Calculated properties

Within r²SCAN+rVV10, monoclinic K3GdF6 in P21/c, #14 (remark: the highest of several in any direction; with HSE06's ε∞) is found to have a LO phonon at Γ of 448 cm⁻¹.
Within r²SCAN+D3, pyrope (Mg3Al2Si3O12) (remark: the highest of several) is found to have a LO phonon at Γ of 1066 cm⁻¹.
chalcopyrite AGS was studied in r²SCAN+rVV10 (remark: the highest of several in any direction), where its LO phonon at Γ equals 395 cm⁻¹.
Within r²SCAN+D3, monoclinic potassium hexafluoroyttrate (remark: the highest of several in any direction) is found to have a LO phonon at Γ of 475 cm⁻¹.
Within revPBE, anosovite-type tritantalum pentanitride (remark: the highest of several in any direction) is found to have a LO phonon at Γ of 907 cm⁻¹.
hetaerolite (zinc manganese oxide) was studied in DFT (PBE) (remark: the highest of several in any direction), where its LO phonon at Γ equals 663 cm⁻¹.
Within r²SCAN+rVV10, tetragonal Ca12Al14O33 (dodecacalcium hepta-aluminate) in I-4, #82 (remark: the highest of several in any direction) is found to have a LO phonon at Γ of 940 cm⁻¹.
Within DFT (PBEsol), tetragonal sodium tetrathioantimonate (remark: the highest of several in any direction) is found to have a LO phonon at Γ of 387 cm⁻¹.
spinel zinc thiochromite in Fd-3m, #227 was studied in HSEsol (remark: the highest of several), where its LO phonon at Γ equals 414 cm⁻¹.
Within PBE0, matlockite-type bismuthyl iodide (remark: the highest of several in any direction) is found to have a LO phonon at Γ of 511 cm⁻¹.
Within revPBE+D3, tetragonal bismuthyl bromide (remark: the highest of several in any direction) is found to have a LO phonon at Γ of 504 cm⁻¹.
tetragonal HoPO4 (holmium(III) phosphate) in I41/amd, #141 was studied in r²SCAN+rVV10 (remark: the highest of several in any direction), where its LO phonon at Γ equals 1194 cm⁻¹.